Computed values

Calculations on SrZnTe₂ in Cc (spin polarization neglected) with r2SCAN meta-GGA yield a density of 5.10 g/cm³ and a cohesive energy of 3.21 eV/atom.

With r2SCAN+rVV10, we obtain for CsBi₂VO₆ in Pca2₁ a density of 6.13 g/cm³, an energy above competing phases of 41 meV/atom and a cohesive energy of 4.73 eV/atom.

With r2SCAN meta-GGA, we obtain for NdZr₃Ta₂ in Cmcm a density of 9.32 g/cm³, an energy above competing phases of 74 meV/atom and a states at Fermi level of 1.05 per eV per atom.

With r2SCAN+U, we obtain for Fe₃RhO₆ in Cm a density of 5.43 g/cm³ and an energy above competing phases of 48 meV/atom.

Calculations on BiCoGeO₅ in P2₁/c with r2SCAN+U+rVV10 yield a density of 7.94 g/cm³ and an energy above competing phases of 29 meV/atom.

With r2SCAN+rVV10, we obtain for Nb₅N₄ in P31m a density of 8.22 g/cm³, an energy above competing phases of 42 meV/atom, a cohesive energy of 7.16 eV/atom and a states at Fermi level of 0.19 per eV per atom.

With r2SCAN meta-GGA, we obtain for Ni₃Al₄Ge₃ in Im3̄m a density of 5.62 g/cm³, an energy above competing phases of 280 meV/atom, a cohesive energy of 4.17 eV/atom and a states at Fermi level of 0.44 per eV per atom.

In experiments on K3As (P63/mmc), the density is 2.14 g/cm³ (hexagonal, calculated from crystal structure). With r2SCAN+rVV10, we obtain for K₃As in P6₃/mmc a density of 2.19 g/cm³, an energy above competing phases of -95 meV/atom and a cohesive energy of 1.93 eV/atom.